DFT results

Compound	Symmetry	Case	Method	Result
GeHf5N8	I-4	+1% biaxial strain in the (001) plane	PET-OMat-S (machine-learned potential)	strain energy per atom 2.094 meV per atom; average of the two in-plane principal stresses (tension taken as positive) 2.457 GPa
PZT 50/50	P4/mmm	at 6 GPa	mBJ	hole conductivity effective mass (directional harmonic mean) 0.541 mₑ